Calculated properties

the splitting of SiCl2CH2CHCH2* into CH2CHCH2* and SiCl2* on the CoSi2(111) surface with silicon as the outermost layer was studied in harmonic transition-state theory on rev-vdW-DF2 (remark: this method missed its lab check on barriers), where its log10 of the rate constant of the forward reaction in s⁻¹ at 200 °C equals 7.2, its log10 of the rate constant of the forward reaction in s⁻¹ at 300 °C equals 8.4, its log10 of the rate constant of the forward reaction in s⁻¹ at 400 °C equals 9.3 and its log10(k_rev/s⁻¹) at 300 °C, per site at unit coverages equals 9.7.

the decomposition of chemisorbed or physisorbed Ti(NH2)F2 to surface-bound Ti(NH)F2 and H on N/Ti-terminated TiN(100) was studied in harmonic transition-state theory on r2SCAN+rVV10//rev-vdW-DF2 (remark: the same calculation in rev-vdW-DF2 missed its lab check on barriers), where its log10 of the rate constant of the forward reaction in s⁻¹ at 200 °C equals 3.0, its log10 of the rate constant of the forward reaction in s⁻¹ at 300 °C equals 4.7, its log10 of the rate constant of the forward reaction in s⁻¹ at 400 °C equals 5.9 and its log10(k_rev/s⁻¹) at 300 °C, per site at unit coverages equals 6.8.

the reaction HCHO* → HCO* + H* on Si-terminated tetragonal MoSi2(112) was studied in harmonic transition-state theory on optB88-vdW//rev-vdW-DF2 (remark: the same calculation in rev-vdW-DF2 missed its lab check on barriers), where its log10 of the rate constant of the forward reaction in s⁻¹ at 200 °C equals 1.5, its log10 of the rate constant of the forward reaction in s⁻¹ at 300 °C equals 3.5, its log10 of the rate constant of the forward reaction in s⁻¹ at 400 °C equals 4.9, its log10(k_rev/s⁻¹) at 300 °C, per site at unit coverages equals 4.8 and its log10 of the reaction probability per incident gas molecule at 300 °C equals 0.0.

Within harmonic transition-state theory on optB88-vdW//rev-vdW-DF2, the reaction Mo((CH3)3CN)2(N(CH3)2)2* → Mo((CH3)3CN)(N(CH3)2)2* + (CH3)3CN* on Mo(110) precovered with 9.1 NH per nm² (1.75 nm² cell) (remark: the same calculation in rev-vdW-DF2 missed its lab check on clean surfaces' barriers; it may split as it lands; the layer rearranges into a higher form than its reference, and a lower one may exist; may be too fast, as any rise to the separated fragments isn't counted) is found to have a log10 of the rate constant of the forward reaction in s⁻¹ at 200 °C of -11.7, a log10 of the rate constant of the forward reaction in s⁻¹ at 300 °C of -8.7 and a log10 of the rate constant of the forward reaction in s⁻¹ at 400 °C of -6.6.

Ir(C2H5)F5* dissociation to Ir(C2H4)F5* + H* at the (111) surface of iridium was studied in harmonic transition-state theory on rev-vdW-DF2 (remark: this method missed its lab check on barriers; further bonds break past the saddle), where its log10 of the rate constant of the forward reaction in s⁻¹ at 200 °C equals 3.9, its log10 of the rate constant of the forward reaction in s⁻¹ at 300 °C equals 5.4, its log10 of the rate constant of the forward reaction in s⁻¹ at 400 °C equals 6.4 and its log10(k_rev/s⁻¹) at 300 °C, per site at unit coverages equals 2.0.

the decomposition of chemisorbed or physisorbed CH3N(CH)CH2CH2N(CH2)CH3 to surface-bound CH3N(C)CH2CH2N(CH2)CH3 and H on Al/Co-terminated CoAl(110) was studied in harmonic transition-state theory on rev-vdW-DF2 (remark: this method missed its lab check on barriers), where its log10 of the rate constant of the forward reaction in s⁻¹ at 200 °C equals 11.8, its log10 of the rate constant of the forward reaction in s⁻¹ at 300 °C equals 12.2, its log10 of the rate constant of the forward reaction in s⁻¹ at 400 °C equals 12.5 and its log10(k_rev/s⁻¹) at 300 °C, per site at unit coverages equals -2.0.

the splitting of AlH(CH3)2* into AlH(CH3)* and CH3* on the Al3Ta(110) surface with aluminum as the outermost layer was studied in harmonic transition-state theory on r2SCAN+rVV10//rev-vdW-DF2 (remark: the same calculation in rev-vdW-DF2 missed its lab check on barriers), where its log10 of the rate constant of the forward reaction in s⁻¹ at 200 °C equals 7.7, its log10 of the rate constant of the forward reaction in s⁻¹ at 300 °C equals 8.7, its log10 of the rate constant of the forward reaction in s⁻¹ at 400 °C equals 9.4, its log10(k_rev/s⁻¹) at 300 °C, per site at unit coverages equals 10.7 and its log10 of the reaction probability per incident gas molecule at 300 °C equals 0.0.

Within harmonic transition-state theory on r2SCAN+rVV10//rev-vdW-DF2, CH3OH* → CH3* + OH* on Ru(10-11) (remark: the same calculation in rev-vdW-DF2 missed its lab check on barriers) is found to have a log10 of the rate constant of the forward reaction in s⁻¹ at 200 °C of -1.7, a log10 of the rate constant of the forward reaction in s⁻¹ at 300 °C of 0.9, a log10 of the rate constant of the forward reaction in s⁻¹ at 400 °C of 2.6, a log10(k_rev/s⁻¹) at 300 °C, per site at unit coverages of -13.2 and a log10 of the reaction probability per incident gas molecule at 300 °C of -7.1.

the reaction SiCl4* → SiCl3* + Cl* on Si-terminated NiSi2(111) was studied in harmonic transition-state theory on rev-vdW-DF2 (remark: this method missed its lab check on barriers), where its log10 of the rate constant of the forward reaction in s⁻¹ at 200 °C equals 5.9, its log10 of the rate constant of the forward reaction in s⁻¹ at 300 °C equals 7.0, its log10 of the rate constant of the forward reaction in s⁻¹ at 400 °C equals 7.8, its log10(k_rev/s⁻¹) at 300 °C, per site at unit coverages equals -2.3 and its log10 of the reaction probability per incident gas molecule at 300 °C equals -5.6.

the reaction CH3CH* → CH3C* + H* on Si-terminated C54-TiSi2(111) was studied in harmonic transition-state theory on rev-vdW-DF2 (remark: this method missed its lab check on barriers), where its log10 of the rate constant of the forward reaction in s⁻¹ at 200 °C equals 8.1, its log10 of the rate constant of the forward reaction in s⁻¹ at 300 °C equals 9.0, its log10 of the rate constant of the forward reaction in s⁻¹ at 400 °C equals 9.6 and its log10(k_rev/s⁻¹) at 300 °C, per site at unit coverages equals 8.6.

Within harmonic transition-state theory on rev-vdW-DF2, W(OH)Cl4* dissociation to WOCl4* + H* at the (110) surface of tungsten (remark: this method missed its lab check on barriers) is found to have a log10 of the rate constant of the forward reaction in s⁻¹ at 200 °C of 7.4, a log10 of the rate constant of the forward reaction in s⁻¹ at 300 °C of 8.4, a log10 of the rate constant of the forward reaction in s⁻¹ at 400 °C of 9.2 and a log10(k_rev/s⁻¹) at 300 °C, per site at unit coverages of 0.9.

RuH2* → RuH* + H* on Ru/Si-terminated RuSi(110) with the CsCl structure was studied in harmonic transition-state theory on rev-vdW-DF2 (remark: this method missed its lab check on barriers), where its log10 of the rate constant of the forward reaction in s⁻¹ at 200 °C equals 8.0, its log10 of the rate constant of the forward reaction in s⁻¹ at 300 °C equals 8.9, its log10 of the rate constant of the forward reaction in s⁻¹ at 400 °C equals 9.5 and its log10(k_rev/s⁻¹) at 300 °C, per site at unit coverages equals 12.0.